Calculated properties

A surface Hf atom (bonded to 6 O, and to Cl of the adsorbate; 4.0 Å below the adsorbate-free surface's top heavy atom) beside intact adsorbed Cl2 on amorphous HfO2 with 6.7 F per nm² (coverage 0.84 per nm²) was studied in r2SCAN ΔSCF on r2SCAN+rVV10 geometries (remark: its lab check passed, but had no case like this; one small patch, and a learned potential made the glass; the surface is metastable, as it has a lower form; less sure for a transition metal in a compound), where its XPS chemical shift of Hf 4f7/2 from the substrate component equals 0.01 eV, its initial-state contribution to the Hf 4f7/2 core-level shift relative to the substrate peak equals -0.03 eV and its final-state contribution to the Hf 4f7/2 core-level shift relative to the substrate peak equals 0.04 eV.
Within transition-state theory on HSE06-D3(BJ)//r2SCAN+rVV10 with a ωB97M-V cluster correction, the etch step (*Ge)2Ge(OH)2 + H2O(g) + H2O(g) → (*Ge)Ge(OH)3 + *GeH + H2O(g) (H2O breaking the Ge-Ge back bond, with a second H2O as the proton's relay; once the site has reacted with 1 H2O) on Ge(100)(2×1) with two H atoms per dimer (one on each Ge) (1.28 nm² cell) (remark: r2SCAN+rVV10 missed its lab check on barriers) is found to have a log₁₀ of the surface reaction rate constant k (s⁻¹) from the adsorbed state at 25 °C of -27.3, a log₁₀ of the surface reaction rate constant k (s⁻¹) from the adsorbed state at 250 °C of -10.5 and a log₁₀ of the surface reaction rate constant k (s⁻¹) from the adsorbed state at 600 °C of -1.6.
A C atom (bonded to 3 H and N; C-N 1.45 Å; one of 3 alike) of intact adsorbed Hf(NEtMe)4 on F-terminated α-cristobalite SiO<sub>2</sub>(101) (4.9 F/nm²) (coverage 0.61 per nm²) was studied in PBEsol ΔSCF on r2SCAN+rVV10 geometries (remark: not checked against measurements), where its C 1s core-level shift (CLS) vs. C bonded to 3 H and N in gas-phase TEMAH, averaged over 4 such atoms equals 0.35 eV.
Within r2SCAN+rVV10, the band of the Si-N stretch of NH2 bonded to Hf and Si (one mode per cell) at the reacting site after the step N-Hf(NH2)(NEtMe)2* + NH3 → N-Hf(NH2)2(NEtMe)* + HNEtMe (earlier: Hf(NEtMe)4 binds at N-H and loses NEtMe as HNEtMe, then NH3 replaces the grafted group's NEtMe with NH2, releasing HNEtMe) on β-Si3N4(0001) with 6.0 NH2 and 6.0 NH per nm² (1.5 nm² cell) (remark: such values missed their lab check in r2SCAN+rVV10; the product may have lower forms) is found to have a vibrational frequency in the harmonic approximation of 796 cm-1 and a ν̃_harm with H replaced by ²H of 771 cm-1.
Within DFT-r2SCAN, an O atom (bonded to 1 In and 2 Ga; 3.15 Å from the defect) at an O vacancy holding one H (charge +1; as H on metal; the missing O was bonded to 3 Ga; nearest metals Ga at 1.8 Å, Ga at 1.9 Å, Ga at 2.2 Å, Ga at 3.6 Å and Ga at 3.8 Å) in amorphous ternary oxide containing indium and gallium in a mole ratio of 1 to 5 (remark: not checked against measurements; a learned potential made the glass; without the cell's charged background, about 0.2 eV higher per unit of positive charge; with the core hole its sign may differ) is found to have an O 1s binding energy shift without final-state effects, relative to the O average in the defect-free film of -0.01 eV and an initial-state O 1s core-level binding energy shift relative to the same atom in the defect-free structure of -0.03 eV.
Within r2SCAN-D4//ωB97X-D3(BJ), the gas-phase silylation Ti(CH3)2Cp2 + SiH4 → Ti(SiH3)(CH3)2Cp + CpH (remark: not checked against measurements) is found to have an enthalpy change from reactants to products at 298 K of 165.7 kJ mol⁻¹.
Within RPBE on rescaled r2SCAN geometries, a freestanding 0.44 nm thick membrane with (10-10) surface orientation, made of ditantalum nitride (Ta<sub>2</sub>N) [P-3m1, No. 164] (5 atomic layers, both faces Ta-terminated and cut 0.89 Å above the next Ta layer) (remark: not checked against measurements) is found to have a formation energy per atom relative to the bulk compound at 0 K (chemical potential of excess atoms taken from tantalum metal) of 0.959 eV per atom and a 0 K surface excess energy per nominal area with a metallic Ta reservoir for off-stoichiometric atoms of 2.51 J/m^2.
Within r2SCAN+rVV10, a neutral Sn atom on Ga's site in clean GaAs(111)B-2×2 (1.66 nm² cell) is found to have a mean Sn–host bond length d<sub>avg</sub> at a site in the second atomic layer of 2.63 Å, an average Sn–host bond length in the fourth layer of 2.60 Å and a d<sub>avg</sub> of the Sn–host bonds with Sn in atomic layer 6 of 2.60 Å.